Simulation summary

FeRu3Ga2 (P4/mmm, no. 123) was studied in r2SCAN, where its PDOS(E_F) of iron 3d orbitals per eV per atom of Fe equals 0.39, its PDOS(E_F) of ruthenium 4d orbitals per eV per atom of Ru equals 1.27, its PDOS(E_F) of gallium 4s orbitals per eV per atom of Ga equals 0.010 and its PDOS(E_F) of gallium 4p orbitals per eV per atom of Ga equals 0.12. LaY2In2 (Cmcm, no. 63) was studied in r2SCAN, where its PDOS(E_F) of lanthanum 5d orbitals per eV per atom of La equals 1.24, its PDOS(E_F) of lanthanum 4f orbitals per eV per atom of La equals 0.10, its PDOS(E_F) of yttrium 4d orbitals per eV per atom of Y equals 1.02, its PDOS(E_F) of indium 5s orbitals per eV per atom of In equals 0.045 and its PDOS(E_F) of indium 5p orbitals per eV per atom of In equals 0.43. TlCoUS3 (Cmcm) was studied in r2SCAN, where its PDOS(E_F) of thallium 6s orbitals per eV per atom of Tl equals 0.001, its PDOS(E_F) of thallium 6p orbitals per eV per atom of Tl equals 0.023, its PDOS(E_F) of cobalt 3d orbitals per eV per atom of Co equals 0.17, its PDOS(E_F) of uranium 6d orbitals per eV per atom of U equals 0.11, its PDOS(E_F) of uranium 5f orbitals per eV per atom of U equals 1.08 and its PDOS(E_F) of sulfur 3p orbitals per eV per atom of S equals 0.044. Sc2AlGe2 (C2/m, no. 12) was studied in r2SCAN, where its PDOS(E_F) of scandium 3d orbitals per eV per atom of Sc equals 0.57, its PDOS(E_F) of aluminum 3p orbitals per eV per atom of Al equals 0.13, its PDOS(E_F) of germanium 4s orbitals per eV per atom of Ge equals 0.011 and its PDOS(E_F) of germanium 4p orbitals per eV per atom of Ge equals 0.12. Within r2SCAN, NaCu4S4 (P-3m1) is found to have a PDOS(E_F) of copper 3d orbitals per eV per atom of Cu of 0.24 and a PDOS(E_F) of sulfur 3p orbitals per eV per atom of S of 0.28. CrNbTe5 (P21/m) was studied in r²SCAN+rVV10, where its PDOS(E_F) of chromium 3d orbitals per eV per atom of Cr equals 0.062, its PDOS(E_F) of niobium 4d orbitals per eV per atom of Nb equals 0.34, its PDOS(E_F) of tellurium 5s orbitals per eV per atom of Te equals 0.002 and its PDOS(E_F) of tellurium 5p orbitals per eV per atom of Te equals 0.13. Sc2Pd6Al (R-3m, no. 166) was studied in r2SCAN, where its PDOS(E_F) of scandium 3d orbitals per eV per atom of Sc equals 0.47, its PDOS(E_F) of palladium 4d orbitals per eV per atom of Pd equals 0.11 and its PDOS(E_F) of aluminum 3p orbitals per eV per atom of Al equals 0.27. Within r2SCAN, Ti4NiZn5 (P4/mmm) is found to have a PDOS(E_F) of titanium 3d orbitals per eV per atom of Ti of 0.88, a PDOS(E_F) of nickel 3d orbitals per eV per atom of Ni of 0.68 and a PDOS(E_F) of zinc 3d orbitals per eV per atom of Zn of 0.016. Within r2SCAN, LaYGa2Al2 (P-3m1, no. 164) is found to have a PDOS(E_F) of lanthanum 5d orbitals per eV per atom of La of 0.87, a PDOS(E_F) of lanthanum 4f orbitals per eV per atom of La of 0.062, a PDOS(E_F) of yttrium 4d orbitals per eV per atom of Y of 0.80, a PDOS(E_F) of gallium 4s orbitals per eV per atom of Ga of 0.010, a PDOS(E_F) of gallium 4p orbitals per eV per atom of Ga of 0.19 and a PDOS(E_F) of aluminum 3p orbitals per eV per atom of Al of 0.24. MgNi5Zn4 (P4/mmm, no. 123) was studied in r2SCAN, where its PDOS(E_F) of nickel 3d orbitals per eV per atom of Ni equals 0.33 and its PDOS(E_F) of zinc 3d orbitals per eV per atom of Zn equals 0.009. TiFe14Ge (Cmmm, no. 65) was studied in r2SCAN, where its PDOS(E_F) of titanium 3d orbitals per eV per atom of Ti equals 0.28, its PDOS(E_F) of iron 3d orbitals per eV per atom of Fe equals 0.45, its PDOS(E_F) of germanium 4s orbitals per eV per atom of Ge equals 0.026 and its PDOS(E_F) of germanium 4p orbitals per eV per atom of Ge equals 0.19. Within r2SCAN, Mg5Ga2As6 (Pbam) is found to have a PDOS(E_F) of gallium 4s orbitals per eV per atom of Ga of 0.008, a PDOS(E_F) of gallium 4p orbitals per eV per atom of Ga of 0.001, a PDOS(E_F) of arsenic 4s orbitals per eV per atom of As of 0.001 and a PDOS(E_F) of arsenic 4p orbitals per eV per atom of As of 0.029. V5WCr4 (P4/mmm, no. 123) was studied in r2SCAN, where its PDOS(E_F) of vanadium 3d orbitals per eV per atom of V equals 0.88, its PDOS(E_F) of tungsten 5d orbitals per eV per atom of W equals 0.53 and its PDOS(E_F) of chromium 3d orbitals per eV per atom of Cr equals 0.64. CaRh3ZnGa (P-6m2, no. 187) was studied in r2SCAN, where its PDOS(E_F) of calcium 3d orbitals per eV per atom of Ca equals 0.18, its PDOS(E_F) of rhodium 4d orbitals per eV per atom of Rh equals 0.63, its PDOS(E_F) of zinc 3d orbitals per eV per atom of Zn equals 0.020, its PDOS(E_F) of gallium 4s orbitals per eV per atom of Ga equals 0.10 and its PDOS(E_F) of gallium 4p orbitals per eV per atom of Ga equals 0.25. Within r2SCAN, Zr2Mn4Ga3C3 (C2/c, no. 15) is found to have a PDOS(E_F) of zirconium 4d orbitals per eV per atom of Zr of 0.43, a PDOS(E_F) of manganese 3d orbitals per eV per atom of Mn of 0.57, a PDOS(E_F) of gallium 4s orbitals per eV per atom of Ga of 0.025, a PDOS(E_F) of gallium 4p orbitals per eV per atom of Ga of 0.12 and a PDOS(E_F) of carbon 2p orbitals per eV per atom of C of 0.11. Sc(Se2O6)(SeO3) (Cc, no. 9) was studied in r2SCAN, where its PDOS(E_F) of scandium 3d orbitals per eV per atom of Sc equals 0.009, its PDOS(E_F) of selenium 4p orbitals per eV per atom of Se equals 0.020 and its PDOS(E_F) of oxygen 2p orbitals per eV per atom of O equals 0.029.